First-principles data

With transition-state theory on r²SCAN+rVV10, we obtain for the etch step CF3I(g) → CF2 (on 1 N) + F (on 1 Si) + I (on 1 Si) (CF3I breaking its C-I bond) on β-Si3N4(0001) (clean surface) (1.50 nm² cell) (remark: not checked against measurements; the surface is metastable, as it has a lower form) a log10 of the forward rate per vacant site (s⁻¹) from the gas at a reactant partial pressure of 1 Torr and 250 °C of -1.5, a log10 of the forward rate per vacant site (s⁻¹) from the gas at a reactant partial pressure of 1 Torr and 600 °C of -0.2, a log10 of the rate constant in s⁻¹ for reaction from the adsorbed state at 25 °C of -11.6, a log10 of the rate constant in s⁻¹ for reaction from the adsorbed state at 250 °C of -1.0 and a log10 of the rate constant in s⁻¹ for reaction from the adsorbed state at 600 °C of 4.7.